Computed values

At the G0W0 with spin-orbit coupling level, monoclinic K3La2V3O12 (C2/c) shows a calculated band gap Eg of 6.21 eV.
According to r2SCAN+rVV10, orthorhombic CsLiBa2La4NF15 (Cmmm) has a calculated band gap Eg of 3.66 eV.
According to r2SCAN, trigonal Ba2SrMgSi2O8 (P-3m1) has a calculated band gap Eg of 5.49 eV.
At the HSE06 level, CaCr6Te13O36 (P3) shows a calculated band gap Eg of 3.88 eV.
At the HSE06 level, Pd3CuS (Cc) shows a calculated band gap Eg of 0.00 eV.
At the r2SCAN+rVV10 level, tetragonal ordered Mg0.5Hg0.5SnAs2 (I-4) shows a calculated band gap Eg of 0.17 eV.
At the HSE06 level, tetragonal Ca2Ge7O16 (P-4b2) shows a calculated band gap Eg of 5.06 eV. In the lab, it shows an optical gap of 5.5 eV (powder, diffuse reflectance).
At the r2SCAN+rVV10 level, orthorhombic CuHgBe2GaTe5 (C2221) shows a calculated band gap Eg of 1.08 eV.